Compound	Space group	Case	Method	Remark	Result
Si–Si cleavage in SiH3-SiH3 (Si cluster model, etching species: H3PO4, solvent: water)	-	reactants plus 3 explicit H2O, etchant conc. 1 M, direct non-adduct route	DLPNO-CCSD(T)/CBS//B3LYP-D4 plus ωB97M-V/SMD solvation	this method missed its lab check	Gibbs energy of the reactant complex relative to the separated reactants (25 °C) 35.9 kJ/mol; Gibbs energy of the transition state relative to the separated reactants (Si-O forms, Si-Si breaks and 2 H transfers, 25 °C) 149.7 kJ/mol; Gibbs energy of the product complex relative to the separated reactants (25 °C) -45.5 kJ/mol
InGaZnO4 (amorphous, quench rate = 270 K/ps)	-	O atom (bonded to 1 In and 2 Ga; to 1 In and 3 Ga without the defect; 2.96 Å from the defect) at interstitial H (charge +1; as a hydroxyl; nearest metals Ga at 2.5 Å, Ga at 2.6 Å, Ga at 2.7 Å, In at 2.8 Å and Zn at 2.8 Å)	HSE06 on r2SCAN geometries	such values missed their lab check; a learned potential made the glass	quadrupole coupling C_Q of ¹⁷O 4.05 MHz
a single Co adatom on Au(111)	-	-	RPBE	the same calculation in r2SCAN+rVV10 missed its lab check on barriers	hopping diffusion barrier in the easiest direction 0.081 eV
cubic Al2Lu	Fd-3m	aluminum antisite on the lutetium site (AlLu)	r2SCAN meta-GGA	-	relaxation volume (192-site supercell) -6.0 Å³; distance from the defect atom to the nearest Al atom 3.22 Å; Bader charge of the Al defect atom -0.04 e
Si(100)(2×1) with 0.5 ML OH and 0.5 ML H paired on each dimer, with OH confined to one side of the row	-	surface O atom (bonded to 2 H and Si; donating an H bond to O; level with the adsorbate-free surface's top heavy atom) beside reacted HBr (split into Br (with no bond to the surface) and H (on O)), surface coverage 0.85 nm⁻²	r2SCAN ΔSCF on r2SCAN+rVV10 geometries	its lab check passed, but had no case like this; other products may be lower	core-level O 1s binding energy (from the vacuum level of the adsorbate-free surface, calibrated to one measured line) 538.23 eV
gaseous CuCl(SMe2)⁻	-	doublet, rearranged, anion of: chloro(dimethyl sulfide)copper	ωB97X-D3(BJ)	-	Cu-Cl distance 2.220 Å; Cu-S distance 2.222 Å
the gas-phase dissociative ionization e⁻ + SnBr4 → SnBr3 + Br⁺ + 2 e⁻	-	-	PBE0-D3(BJ)//ωB97X-D3(BJ)	not checked against measurements	thermochemical threshold energy at 0 K 14.66 eV
O vacancy decorated with 2 H atoms near the amorphous HfO2/amorphous In3GaZn2O8 interface	-	depth in a-In3GaZn2O8 = 6.4 Å, relative to interface 1	HSE06 hybrid DFT	one site in one model	net spin moment (charge state +2) 0.00 μB
gaseous Ti(NO3)4	-	from the crystal with space group P21/c, 4 formula units per primitive cell	rev-vdW-DF2	-	dipole moment 0.00 D; lowest harmonic wavenumber 56 cm-1; mean Ti-O bond length 2.087 Å
dried amorphous SiO2 surface with strained, exposed Si and a free OH density of 1.4 nm⁻²	-	C atom (in C3H9Si; bonded to 3 H and Si; one of 3 alike) of reacted SiHMe3 (split into C3H9Si (on O) and H (on Si)), surface coverage 0.69 nm⁻²	r2SCAN on r2SCAN+rVV10 geometries	one small patch, and a learned potential made the glass; the surface is metastable, as it has a lower form; other products may be lower	Bader charge of C (ground state) -0.69 e; Bader charge of C (with the core hole, counting its charge) -1.42 e; adsorbate's gain of Bader electrons with the core hole (which overstates the charge transfer) 0.08
H-transfer step from adsorbed CH2CHC(O)CCHC to the Mo(110) surface, CH2CHC(O)CCHC* → CHCHC(O)CCHC* + H*	-	-	RPBE//rev-vdW-DF2	-	activation barrier from the adsorbed reactant 0.60 eV
MoCl4I⁺ → MoCl4⁺ + I (gas phase)	-	-	ωB97M-V//ωB97X-D3(BJ)	not checked against measurements; unsure, as CCSD(T) disagrees; a ground state's spin is unsure	dissociation energy at 0 K 0.09 eV
oxygen vacancy (V_O) in amorphous indium gallium oxide with In:Ga = 3:1	-	180-atom cell, configuration 8, Fermi energy at the conduction band edge, ½O2 reference	HSE06 (relaxed in HSE06)	a learned potential made the glass; not checked against measurements; the highest saddle's energy is only estimated; corrected for the glass's own relaxation	lowest formation energy plus long-range migration barrier (charge +2) 2.77 eV
monoclinic (P21/c) ZrO2 where Y and Ti occupy 6.25% and 3.12% of the cation sites and compensating vacancies occupy 1.56% of the O sites	-	σ = 0, single SQS configuration, Zr29Y2TiO63	r2SCAN+rVV10	not checked against measurements	Hill bulk modulus 173 GPa; Hill shear modulus 88 GPa
aqueous species Hf(NO3)(OH)(H2O)5²⁺	-	dodecahedral, singlet, ligand bound by 2 O; ligand, in any protonation state: nitrate	ωB97M-V/SMD//B3LYP-D4 with no outer waters	-	HOMO energy -11.487 eV; LUMO energy (may be a diffuse state) 0.107 eV; continuum solvation energy -1029.4 kJ/mol; dipole moment (about the center of mass) 21.76 D
substitutional N impurity at a lattice site 5.4 Å beneath the (100) surface of Cu	-	N does not stay on-site when relaxed	rev-vdW-DF2	-	height of N above the clean surface's top atoms -3.64 Å; displacement of N from the lattice site 1.72 Å; distance from N to the nearest Cu 1.90 Å; Bader charge of N -1.03 e; largest displacement of a host atom 0.10 Å
a-HfO2 with a surface OH coverage of 6.7 per nm²	-	reaction Hf(MeCp)2Me(OMe) → Hf(MeCp)2(OMe)* + Me* (Hf(MeCp)2Me(OMe) = methoxo(methyl)bis(methylcyclopentadienyl)hafnium), supercell area of 1.19 nm²	r2SCAN+rVV10	this method missed its lab check on barriers; a lower path may exist; one patch of a glass that a learned potential made; other bonds change too	activation barrier (from the adsorbed state) 1.59 eV; transition-state energy (relative to the separated reactants) 0.04 eV
the gas-phase reaction NBr3 → NBr2 + Br	-	-	a collision-limit estimate on r2SCAN-D4//PBE0-D3(BJ)	not checked against measurements	log10 of an upper bound on the high-pressure rate constant in s⁻¹ (200 °C) 5.8; log10 of an upper bound on the high-pressure rate constant in s⁻¹ (300 °C) 7.7; log10 of an upper bound on the high-pressure rate constant in s⁻¹ (400 °C) 9.0
the aqueous conversion of [Zr(C2H2O3)(OH)2(H2O)3] (distorted pentagonal bipyramidal, singlet, ligand bound by 1 alcohol O and 1 carboxyl O) to [Zr(C2H2O3)(OH)2(H2O)2] (octahedral, singlet, ligand bound by 1 alcohol O and 1 carboxyl O)	-	balanced by liquid water; ligand, in any protonation state: glycolate	r2SCAN-D4/SMD//B3LYP-D4 with no outer waters	not checked against measurements	standard Gibbs energy change at 25 °C -9.7 kJ/mol
BaZrO3 perovskite	-	(001)-oriented film under -2% biaxial strain, space group I4/mcm	HSE06 on r2SCAN+rVV10 geometries	not checked against measurements	computed band gap 4.8 eV
monolayer WSe2 capped with amorphous Al2O3	-	O atom (bonded to 2 H at 0.96 to 1.01 Å and 1 Al at 1.91 Å; 0.9 Å into the amorphous Al2O3 from the interface) in a stack	r2SCAN ΔSCF on HSE06+D3(BJ) geometries	atoms' shifts narrowly missed their lab check; one small model of the interface	core-level O 1s binding-energy shift (relative to the mean line inside the amorphous Al2O3) 2.14 eV
TaCl5 + (CH3)3CNH2 → Ta((CH3)3CNH)Cl4 + HCl (protonolysis, gas phase)	-	-	PW6B95-D3(BJ)//ωB97X-D3(BJ)	the same calculation in ωB97M-V missed its lab check on activation energies	activation enthalpy at 298 K (from separated reactants, singlet path) 29.2 kJ/mol
H-adsorbed Pd(111) (θ = 3.8 H/nm², initially adsorbate-free surface)	-	cell area 0.79 nm²	r2SCAN+rVV10	its electronic state is in doubt; r2SCAN+rVV10's magnetism here may be an artefact	number of broken back bonds in the cell 0.0
V_Si at the Hf-terminated (110) surface of CuAl2-type Hf2Si	-	surface reconstructed within the as-cleaved cell, lowest-energy structure found	RPBE	the same calculation in r2SCAN missed its lab check on pure metals' adatoms; uses lower magnetic states in which it wasn't relaxed; this form of the face wouldn't be stable in equilibrium	migration barrier (along [1-1-1]) 0.83 eV; activation energy of diffusion, formation plus migration (along [1-1-1], stoichiometric crystal at 300 °C) 2.21 eV; migration barrier (across [1-1-1]) 1.44 eV; activation energy of diffusion, formation plus migration (across [1-1-1], stoichiometric crystal at 300 °C) 2.82 eV
calcium–iron neutral-atom pair in isolation	-	lowest unrestricted SCF solution located	scalar-relativistic CCSD(T)	unlike r2SCAN's	net number of unpaired spins (2 Å apart) 4
amorphous In-Ga mixed oxide with a molar In-to-Ga ratio of 1:2	-	Ga atom (neighbours O at 1.82, 1.82 and 1.86 Å; nearest metal In at 2.82 Å; 1.54 Å from the defect) at an O vacancy (charge +1; the missing O was bonded to 1 In and 2 Ga; nearest metals Ga at 1.5 Å, Ga at 2.1 Å, In at 2.2 Å, Ga at 3.4 Å and Ga at 3.4 Å)	LAK on r2SCAN geometries	a learned potential made the glass; this form is never the stable one in HSE06	net s spin on the atom (in its PAW sphere) 0.043 electrons; net p spin on the atom (in its PAW sphere) 0.083 electrons; net d spin on the atom (in its PAW sphere) 0.014 electrons
gas-phase reaction Cu2(iPr-amd)2 → 2 Cu(iPr-amd)	-	iPr-amd: N,N'-diisopropylacetamidinate	ωB97M(2)//PBE0-D3(BJ)	not checked against measurements	dissociation enthalpy at 298 K 442.3 kJ/mol
cubic silicon carbide	F-43m	primary knock-on carbon atom, single 24.8 eV recoil event in a 184-atom cell at 0 K, 4-fold Si coordination, launched ~3° from [110] and 33° from the vector to a bonded neighbour, initial line of flight passing 0.2 Å from the C atom 3.1 Å ahead	HSE06 on r2SCAN geometries	not checked against measurements	potential energy over the perfect crystal's (at the trajectory's highest frame) 21.37 eV
C	Fd-3m	V on C's site, charge -1, 2 unpaired electrons, no free-carrier scattering, 1e20 defects/cm³	HSE06 (partly with r2SCAN force constants) + T-matrix and Boltzmann transport	the same calculation in r2SCAN missed its lab check on dopants that give free carriers; leaves out scattering by the defect's spin or reorientation; from a small supercell, whose images affect the defect strongly	lattice thermal conductivity at 300 K (with only the defect's mass change) 787 W/(m K); lattice thermal conductivity at 300 K (with only the defect's force-constant change) 765 W/(m K)
O vacancy with added H near the interface of amorphous Al2O3 on β-Ga2O3(-201)	-	depth in a-Al2O3 = 1.1 Å, relative to interface 1	TASK	one site in one model; shallow levels aren't counted; the passivant doesn't stay bonded at the defect; a nearby site is lower; a lower state of another sort isn't counted	stable charge with the Fermi level at the VBM of β-Ga2O3 3 e; stable charge with the Fermi level at the CBM of β-Ga2O3 1 e
anatase TiO2 co-doped with 1 B substituting for Ti and 1 interstitial H per 8 formula units	-	energetically preferred among sampled configurations, mechanically free, P1 structure, axes a ≤ b of the anatase parent cell	GGA-PBEsol	not checked against measurements; includes local shifts around the defects	mean polar displacement of Ti along a 0.011 Å; mean polar displacement of Ti along b 0.007 Å; mean polar displacement of Ti along c 0.038 Å
gas-phase dissociative electron attachment e⁻ + BMe(NMe2) → BMe + NMe2⁻	-	-	B2GP-PLYP-D3(BJ)//ωB97X-D3(BJ)	not checked against measurements	thermochemical threshold energy at 0 K 3.75 eV